DFT results

Ca₂YSbO₆ in R3̄, no. 148, (112̄0) surface plane, O termination above O and O | r2SCAN meta-GGA | outer atoms move out from slab middle (O) -0.45 Å